HSE06 on r2SCAN+rVV10 geometries predicts that wurtzite AlN:Ca (6.25% of cation sites) with compensating N vacancies (2.08% of N sites) (no applied stress, one quasirandom Al₄₅Ca₃N₄₇ supercell, single-domain homogeneous reversal by way of the h-BN-type structure) (remark: not checked against measurements) has a switching barrier of 186.5 meV per formula unit.
r2SCAN+rVV10 gives wurtzite-structure GaN with 8.33% of its cation sites occupied by Cr (no applied stress, one quasirandom Ga₄₄Cr₄N₄₈ supercell, single-domain homogeneous reversal by way of the h-BN-type structure) (remark: not checked against measurements) a switching barrier of 404.6 meV per formula unit and an energy of the reversed state relative to the start, with the dopants left in place of 0.0 meV per formula unit.
HSE06 on r2SCAN+rVV10 geometries predicts that scandium-doped Hf₀.₅Zr₀.₅O₂ in the polar Pca2_1 phase, Sc on 12.5% of cation sites with compensating V_O on 3.12% of O sites ((111)-oriented film at +2% epitaxial strain, biaxial, one Hf₁₄Zr₁₄Sc₄O₆₂ special quasirandom structure, uniform switching through the Pbcm phase, oxygen ions passing through the cation planes) (remark: not checked against measurements; the polar phase is strongly distorted) has a switching barrier of 162.1 meV per formula unit.
PBEsol predicts that Hf₀.₅Zr₀.₅O₂ (polar orthorhombic, No. 29) doped with Sc on 6.25% of cation sites and Cl on 3.12% of anion sites (σ = 0, Hf₁₅Zr₁₅Sc₂O₆₂Cl₂ SQS (one configuration), homogeneous P reversal through P4_2/nmc) (remark: not checked against measurements; the tetragonal structure is distorted) has a switching barrier of 83.0 meV per formula unit, an energy of the reversed state relative to the start, with the dopants left in place of 19.8 meV per formula unit and a spontaneous polarization (half the charge switched along c) of 52.3 μC/cm².
PBEsol gives polar o-Hf₀.₅Zr₀.₅O₂ co-doped on the cation sublattice with Al (12.5%) and Mo (6.25%) (unstressed, one Hf₁₃Zr₁₃Al₄Mo₂O₆₄ SQS, +P to −P along the lowest unconstrained path located, 32 f.u. switched) (remark: not checked against measurements; the saddle is unconfirmed) a switching barrier of 5.6 meV per formula unit.
LDA gives HfO₂ in the polar orthorhombic Pca2_1 structure with Al replacing 3.12% and Y replacing 3.12% of the cations, charge-balanced by vacancies on 1.56% of the O sites (zero stress, single Hf₃₀AlYO₆₃ SQS, homogeneous polarization switching via Pbcm, O ions crossing the cation planes) (remark: not checked against measurements) a switching barrier of 143.7 meV per formula unit, an energy of the reversed state relative to the start, with the dopants left in place of -0.7 meV per formula unit and a spontaneous polarization (half the charge switched along c) of 69.5 μC/cm².
PBEsol predicts that Hf₀.₅Zr₀.₅O₂ (polar orthorhombic, No. 29) doped with Y on 3.12% of cation sites and F on 1.56% of anion sites (zero stress, single Zr₁₆Hf₁₅YO₆₃F SQS, homogeneous polarization switching via Pbcm, O ions crossing the cation planes) (remark: not checked against measurements) has a switching barrier of 148.8 meV per formula unit, an energy of the reversed state relative to the start, with the dopants left in place of 0.5 meV per formula unit and a spontaneous polarization (half the charge switched along c) of 66.1 μC/cm².
HSE06 on r2SCAN+rVV10 geometries predicts that lanthanum-doped HfO₂ in the polar Pca2_1 phase, La on 6.25% of cation sites with compensating V_O on 1.56% of O sites (-2% biaxially strained (111) film, disorder represented by a single Hf₃₀La₂O₆₃ SQS, concerted polarization flip, polar and spacer layers exchanging roles) (remark: not checked against measurements) has a switching barrier of 55.8 meV per formula unit.
HSE06 on r2SCAN+rVV10 geometries predicts that wurtzite GaN with Cr on 4.17% of the cation sites (stress-free, one quasi-random Ga46Cr2N48 cell, uniform polarization reversal through the layered hexagonal structure) (remark: not checked against measurements) has a switching barrier of 447.7 meV per formula unit.
r2SCAN predicts that Mg/Ta co-substituted wurtzite AlN with cation-site fractions of 25% Mg and 12.5% Ta ((0001) film, -3% biaxial strain, one Al₃₀Mg₁₂Ta₆N₄₈ SQS, lowest-barrier unconstrained switching path found, 48 f.u.) (remark: not checked against measurements) has a switching barrier of 73.1 meV per formula unit.
LDA gives Zn/Hf co-substituted wurtzite GaN with cation-site fractions of 8.33% Zn and 8.33% Hf ((0001) film, 0% biaxial strain, one Ga₄₀Zn₄Hf₄N₄₈ SQS, lowest-barrier unconstrained switching path found, 48 f.u.) (remark: not checked against measurements) a switching barrier of 104.1 meV per formula unit.
LDA gives polar orthorhombic (Pca21) Hf0.5Zr0.5O2 ((011) film at -3% biaxial strain, one quasi-random Hf16Zr16O64 cell, uniform polarization reversal through the tetragonal structure) (remark: not checked against measurements) a switching barrier of 45.6 meV per formula unit and a spontaneous polarization (half the charge switched along c) of 61.4 μC/cm².
LDA predicts that Ca/Ti co-substituted wurtzite AlN with cation-site fractions of 8.33% Ca and 8.33% Ti ((0001) thin film, in-plane biaxial strain -1%, one Al₄₀Ca₄Ti₄N₄₈ quasirandom supercell, homogeneous ferroelectric switching along the path through the planar h-BN-like configuration) (remark: not checked against measurements) has a switching barrier of 401.2 meV per formula unit, an energy of the reversed state relative to the start, with the dopants left in place of 14.0 meV per formula unit and a spontaneous polarization (half the charge switched along c) of 132.7 μC/cm².
PBEsol gives calcium-doped Hf₀.₅Zr₀.₅O₂ in the polar Pca2_1 phase, Ca on 6.25% of cation sites with compensating V_O on 3.12% of O sites ((001) film, 0% biaxial strain, one Hf₁₅Zr₁₅Ca₂O₆₂ SQS, lowest-barrier unconstrained switching path found, 32 f.u.) (remark: not checked against measurements; the path passes a structure below both polar states) a switching barrier of 28.2 meV per formula unit.
r2SCAN+rVV10 predicts that Mg/Ti co-substituted wurtzite GaN with cation-site fractions of 16.7% Mg and 16.7% Ti ((0001) film, 0% biaxial strain, one Ga₃₂Mg₈Ti₈N₄₈ SQS, lowest-barrier unconstrained switching path found, 48 f.u.) (remark: not checked against measurements) has a switching barrier of 95.2 meV per formula unit.
r2SCAN predicts that Hf₀.₅Zr₀.₅O₂ (polar orthorhombic, No. 29) doped with Al on 6.25% of cation sites and F on 3.12% of anion sites (unstressed, one Hf₁₅Zr₁₅Al₂O₆₂F₂ SQS, +P to −P along the lowest unconstrained path located, 32 f.u. switched) (remark: not checked against measurements) has a switching barrier of 44.2 meV per formula unit.
r2SCAN gives polar orthorhombic (Pca21) Hf0.5Zr0.5O2 with Mg on 6.25% of the cation sites and compensating vacancies on 3.12% of the O sites ((001) film at -2% biaxial strain, one quasi-random Hf15Zr15Mg2O62 cell, lowest unconstrained path found for polarization reversal in 32 formula units) (remark: not checked against measurements) a switching barrier of 28.8 meV per formula unit.
LDA predicts that Zn/Si co-substituted wurtzite GaN with cation-site fractions of 16.7% Zn and 16.7% Si ((0001) film, 0% biaxial strain, one Ga₃₂Zn₈Si₈N₄₈ SQS, lowest-barrier unconstrained switching path found, 48 f.u.) (remark: not checked against measurements) has a switching barrier of 114.4 meV per formula unit.
r2SCAN gives polar orthorhombic (Pca21) HfO2 with Ca on 6.25% of the cation sites and compensating vacancies on 3.12% of the O sites ((111) film at -2% biaxial strain, one quasi-random Hf30Ca2O62 cell, uniform polarization reversal with the polar and spacer layers swapping roles) (remark: not checked against measurements) a switching barrier of 66.4 meV per formula unit, an energy of the reversed state relative to the start, with the dopants left in place of 50.9 meV per formula unit and a spontaneous polarization (half the charge switched along c) of 47.9 μC/cm².
LDA gives polar orthorhombic (Pca21) HfO2 with Sn on 6.25% of the cation sites ((111) film at 0% biaxial strain, one quasi-random Hf30Sn2O64 cell, lowest unconstrained path found for polarization reversal in 32 formula units) (remark: not checked against measurements) a switching barrier of 54.8 meV per formula unit.
HSE06 on r2SCAN+rVV10 geometries gives scandium-doped ZrO₂ in the polar Pca2_1 phase, Sc on 12.5% of cation sites with compensating V_O on 3.12% of O sites ((111)-oriented film at 0% epitaxial strain, biaxial, one Zr₂₈Sc₄O₆₂ special quasirandom structure, uniform switching through the Pbcm phase, oxygen ions passing through the cation planes) (remark: not checked against measurements; the polar phase is strongly distorted) a switching barrier of 189.3 meV per formula unit.
r2SCAN+rVV10 predicts that Mg/Sn co-substituted wurtzite GaN with cation-site fractions of 8.33% Mg and 8.33% Sn (no applied stress, one quasirandom Ga₄₀Mg₄Sn₄N₄₈ supercell, single-domain homogeneous reversal by way of the h-BN-type structure) (remark: not checked against measurements) has a switching barrier of 400.8 meV per formula unit, an energy of the reversed state relative to the start, with the dopants left in place of 1.5 meV per formula unit and a spontaneous polarization (half the charge switched along c) of 129.7 μC/cm².
r2SCAN gives neodymium-doped HfO₂ in the polar Pca2_1 phase, Nd on 6.25% of cation sites with compensating V_O on 1.56% of O sites ((111) film with ε_xx = ε_yy = +2% in the film plane, one Hf₃₀Nd₂O₆₃ SQS supercell, all polar units switched together via the tetragonal phase) (remark: not checked against measurements; the tetragonal structure is no minimum here, so the path may pass by others) a switching barrier of 58.0 meV per formula unit, an energy of the reversed state relative to the start, with the dopants left in place of 27.9 meV per formula unit and a spontaneous polarization (half the charge switched along c) of 40.6 μC/cm².
r2SCAN predicts that polar o-HfO₂ co-doped on the cation sublattice with Y (3.12%) and P (3.12%) (fully relaxed at zero stress, one Hf₃₀YPO₆₄ special quasirandom structure, uniform switching path that exchanges the polar and spacer layers) (remark: not checked against measurements; another path to the same state is lower) has a switching barrier of 62.0 meV per formula unit.
PBEsol gives Ca/Si co-substituted wurtzite GaN with cation-site fractions of 16.7% Ca and 16.7% Si ((0001) thin film, in-plane biaxial strain 0%, one Ga₃₂Ca₈Si₈N₄₈ quasirandom supercell, homogeneous ferroelectric switching along the path through the planar h-BN-like configuration) (remark: not checked against measurements) a switching barrier of 474.7 meV per formula unit, an energy of the reversed state relative to the start, with the dopants left in place of -1.9 meV per formula unit and a spontaneous polarization (half the charge switched along c) of 127.0 μC/cm².
PBEsol gives cation-deficient wurtzite AlN with 2.08% of cation sites vacant to compensate Hf on 6.25% of cation sites ((0001) film, -2% biaxial strain, one Al₄₄Hf₃N₄₈ SQS, lowest-barrier unconstrained switching path found, 48 f.u.) (remark: not checked against measurements) a switching barrier of 81.9 meV per formula unit.
r2SCAN gives orthorhombic Pca2₁ ZrO₂ ((011) film, ε_biax = -2%, homogeneous ferroelectric switching, layer-swapping path (polar to spacer, spacer to polar)) (remark: not checked against measurements) a switching barrier of 34.5 meV per formula unit and a spontaneous polarization (half the charge switched along c) of 56.3 μC/cm².
r2SCAN gives polar orthorhombic (Pca21) Hf0.5Zr0.5O2 with Y on 6.25% of the cation sites and W on 3.12% of the cation sites (stress-free, one quasi-random Zr15Hf14Y2WO64 cell, uniform polarization reversal with oxygen crossing the cation planes, through Pbcm) (remark: not checked against measurements) a switching barrier of 159.6 meV per formula unit, an energy of the reversed state relative to the start, with the dopants left in place of 1.9 meV per formula unit and a spontaneous polarization (half the charge switched along c) of 69.0 μC/cm².
PBEsol predicts that yttrium-doped HfO₂ in the polar Pca2_1 phase, Y on 6.25% of cation sites with compensating V_O on 1.56% of O sites ((001) film with ε_xx = ε_yy = +1% in the film plane, one Hf₃₀Y₂O₆₃ SQS supercell, all polar units switched together via the tetragonal phase) (remark: not checked against measurements; the tetragonal structure is no minimum here, so the path may pass by others) has a switching barrier of 66.9 meV per formula unit, an energy of the reversed state relative to the start, with the dopants left in place of 14.9 meV per formula unit and a spontaneous polarization (half the charge switched along c) of 46.6 μC/cm².
PBEsol predicts that barium-doped ZrO₂ in the polar Pca2_1 phase, Ba on 6.25% of cation sites with compensating V_O on 3.12% of O sites ((001) film, -2% biaxial strain, one Zr₃₀Ba₂O₆₂ SQS, lowest-barrier unconstrained switching path found, 32 f.u.) (remark: not checked against measurements; the path passes a structure below both polar states) has a switching barrier of 10.5 meV per formula unit.
r2SCAN predicts that Hf₀.₅Zr₀.₅O₂ (polar orthorhombic, No. 29) doped with Y on 12.5% of cation sites and F on 6.25% of anion sites (fully relaxed at zero stress, one Hf₁₄Zr₁₄Y₄O₆₀F₄ special quasirandom structure, uniform switching path that exchanges the polar and spacer layers) (remark: not checked against measurements) has a switching barrier of 72.5 meV per formula unit, an energy of the reversed state relative to the start, with the dopants left in place of 60.2 meV per formula unit and a spontaneous polarization (half the charge switched along c) of 45.5 μC/cm².
r2SCAN+rVV10 predicts that cation-deficient wurtzite Zn₀.₆₇Mg₀.₃₃O with 2.08% of cation sites vacant to compensate In on 4.17% of cation sites (unstressed, one Zn₂₉Mg₁₆In₂O₄₈ SQS, +P to −P along the lowest unconstrained path located, 48 f.u. switched) (remark: not checked against measurements) has a switching barrier of 24.8 meV per formula unit.